Calculated properties

When C2 Ta3 in P6₃/mmc, #194 is calculated with PET-OMat-S (machine-learned potential), the lowest optical-branch frequency at the BZ center (negative for an imaginary mode) is -57.98 1/cm.
We ran GGA-PBEsol on Co1 Ir1 Ni1 W1 in Pmmm, #47 and found that its lowest optical-branch frequency at the BZ center (negative for an imaginary mode) is 75.87 1/cm.
We ran PET-OMat-S (machine-learned potential) on CoRuAl2 in P4/mmm and found that its lowest optical-branch frequency at the BZ center (negative for an imaginary mode) is 174.7 1/cm.
We ran DFT-LDA on B2NP in P-6m2 and found that its lowest optical-branch frequency at the BZ center (negative for an imaginary mode) is -214.3 1/cm.
We ran PET-OMat-S (machine-learned potential) on Cd3 Hg3 Se8 Zn2 in Cmm2, #35 ((001)-plane biaxial strain: +2.4%, cell clamped out of plane) and found that its lowest optical-branch frequency at the BZ center (negative for an imaginary mode) is 23.61 1/cm.
When Li1 Na1 O1 in P4/nmm, #129 ((001)-plane biaxial strain: -2.4%, cell clamped out of plane) is calculated with GGA-PBEsol, the lowest optical-branch frequency at the BZ center (negative for an imaginary mode) is 203.0 1/cm and the average high-frequency dielectric constant is 2.940.
We ran GGA-PBEsol on Hg1 S1 Se1 Zn1 in R3m, #160 (uniaxially strained by -1.2% along [0001]) and found that its lowest optical-branch frequency at the BZ center (negative for an imaginary mode) is 30.57 1/cm.
We ran MACE-MPA-0 (machine-learned potential) on Ba1 O6 Sr1 Zr2 in I4̄2m, #121 and found that its lowest optical-branch frequency at the BZ center (negative for an imaginary mode) is -61.30 1/cm.
We ran MACE-MPA-0+D3(BJ) (machine-learned potential) on Cl6 Cs1 Pb2 Rb1 in P4/mmm, #123 and found that its lowest optical-branch frequency at the BZ center (negative for an imaginary mode) is -26.51 1/cm.
We ran PET-MAD-S 1.6 (machine-learned potential) on beta-Sn in I41/amd and found that its lowest optical-branch frequency at the BZ center (negative for an imaginary mode) is 40.10 1/cm.
We ran GGA-PBEsol on AlB2-type TiB2 in P6/mmm and found that its lowest optical-branch frequency at the BZ center (negative for an imaginary mode) is 525.6 1/cm.
When a freestanding sheet of cadmium chloride (uniaxially strained in-plane by +3%, normal to a shortest lattice vector) is calculated with GGA-PBEsol, the lowest optical-branch frequency at the BZ center (negative for an imaginary mode) is 122.2 1/cm.
We ran PET-OMat-S (machine-learned potential) on Co7 Fe2 Mn1 in P3m1, #156 and found that its lowest optical-branch frequency at the BZ center (negative for an imaginary mode) is 44.11 1/cm.
When 1T-PtSe2 in P-3m1 (+3% biaxial strain in the (0001) plane) is calculated with PBE+D3(BJ), the lowest optical-branch frequency at the BZ center (negative for an imaginary mode) is 149.9 1/cm.
When Cd1 Hg1 Mg2 Se4 in Pmm2, #25 (shear strain of +3% between the [010] and [100] directions) is calculated with PET-OMAD-S (machine-learned potential), the lowest optical-branch frequency at the BZ center (negative for an imaginary mode) is 24.99 1/cm.
We ran PET-MAD-S 1.6 (machine-learned potential) on HfZr2Al2N5 in R-3m and found that its lowest optical-branch frequency at the BZ center (negative for an imaginary mode) is 78.19 1/cm.
When unstrained KF (cubic, Fm-3m) is measured, the refractive index is 1.352. When unstrained KF (rocksalt, Fm-3m) is measured, the electronic permittivity is 1.84 (long-wavelength electronic). We ran PBE+D3(BJ) on KF in Fm-3m (-1% uniaxial strain along [001]) and found that its lowest optical-branch frequency at the BZ center (negative for an imaginary mode) is 179.5 1/cm, its average high-frequency dielectric constant is 1.989, its directionally averaged long-wavelength refractive index is 1.410 and its n_e − n_o is 0.000.
When Mg1 Te2 Zn1 in R3m, #160 is calculated with DFT-LDA, the lowest optical-branch frequency at the BZ center (negative for an imaginary mode) is 39.53 1/cm.
We ran GGA-PBEsol on Ge1 Si6 Sn1 in P4̄2m, #111 and found that its lowest optical-branch frequency at the BZ center (negative for an imaginary mode) is 75.93 1/cm.
When TiSiO4 in I41md is calculated with MACE-MPA-0 (machine-learned potential), the lowest optical-branch frequency at the BZ center (negative for an imaginary mode) is 152.8 1/cm.
In the lab, unstrained SiO2 (amorphous) shows an electronic permittivity of 2.25. In the lab, unstrained SiO2 (amorphous, silica glass) shows a refractive index of 1.459 (fibre). We ran GGA-PBEsol on orthorhombic tridymite (silica) in C222₁, #20 (uniaxially strained by +1.5% along [010]) and found that its lowest optical-branch frequency at the BZ center (negative for an imaginary mode) is 46.18 1/cm, its average high-frequency dielectric constant is 2.202 and its directionally averaged long-wavelength refractive index is 1.484.
When vanadium dioxide in P4₂/mnm, #136 (lattice fixed to that of SnO₂) is calculated with PET-OMat-S (machine-learned potential), the lowest optical-branch frequency at the BZ center (negative for an imaginary mode) is -279.3 1/cm.
When Cd1 Se2 Zn1 in P3m1, #156 is calculated with PBE+D3(BJ), the lowest optical-branch frequency at the BZ center (negative for an imaginary mode) is 37.49 1/cm.
When Al1 Ga1 N6 Sc4 in C2, #5 is calculated with PET-OMAD-S (machine-learned potential), the lowest optical-branch frequency at the BZ center (negative for an imaginary mode) is 148.4 1/cm.